First-principles data

Rb₃LiV₂F₉ in C2/m by r2SCAN+U => volume per atom 14.0 A^3/atom
CoP₂ (cobalt diphosphide) in P2₁/c by DFT (r2SCAN) => Co 3d orbital occupancy per atom 7.9, Co 3d-band center vs. VBM (occupied states) -2.33 eV, P 3p orbital occupancy per atom 3.4, P 3p-band center vs. VBM (occupied states) -4.07 eV